First-principles data

Au_6 cluster on the bare buckled-dimer Si(100) surface in its p(2×2) cell, lowest form found, unreacted with the surface / HSE06+D3(BJ)//r2SCAN+rVV10 (remark: the same calculation in r2SCAN+rVV10 missed its lab check; a larger cell may hold a lower, longer shape; rests on an intact structure that is metastable against reacting with the surface; the program warned about an electronic state) / binding energy per atom against free atoms (positive if bound): 3.56 eV / energy to split into adsorbed clusters of 4 and 2 atoms: 0.91 eV
cluster of 4 Cu atoms on a 1L h-BN sheet, lowest form found, unreacted with the surface / r2SCAN+rVV10 in VASP (remark: this method missed its lab check) / binding energy per atom against free atoms (positive if bound): 2.02 eV
Pd5 cluster adsorbed on the bare TiN(111) surface with Ti termination, lowest form found, unreacted with the surface / r2SCAN+rVV10 (remark: this method missed its lab check; a larger cell may hold a lower, longer shape; the slab's magnetism may be an artefact) / binding energy per atom against free atoms (positive if bound): 5.20 eV / energy to split into adsorbed clusters of 3 and 2 atoms: 0.48 eV
Sn_6 cluster on the clean α-Al2O3(0001) surface, lowest form found, unreacted with the surface / DFT-PBEsol (remark: the same calculation in r2SCAN+rVV10 missed its lab check; the program warned about an electronic state) / binding energy per atom against free atoms (positive if bound): 3.25 eV
5-atom platinum nucleus on the clean AlN(10-10) surface, lowest form found, unreacted with the surface / DFT-PBEsol (remark: the same calculation in r2SCAN+rVV10 missed its lab check; a larger cell may hold a lower, longer shape; the program warned about an electronic state) / binding energy per atom against free atoms (positive if bound): 5.32 eV
2-atom tin nucleus on the clean MgO(100) surface, lowest form found, unreacted with the surface / DFT-PBEsol (remark: the same calculation in r2SCAN+rVV10 missed its lab check; the program warned about an electronic state) / binding energy per atom against free atoms (positive if bound): 2.43 eV
a 3-atom Nb cluster on W(110), lowest form found, unreacted with the surface / DFT-PBEsol (remark: the same calculation in r2SCAN+rVV10 missed its lab check; the program warned about an electronic state) / binding energy per atom against free atoms (positive if bound): 7.48 eV
In cluster with 5 atoms on a free-standing MoS2 single layer containing V_S at one in 16 top S sites, lowest form found, unreacted with the surface / rev-vdW-DF2 (remark: the same calculation in r2SCAN+rVV10 missed its lab check; the flat form isn't level) / binding energy per atom against free atoms (positive if bound): 2.12 eV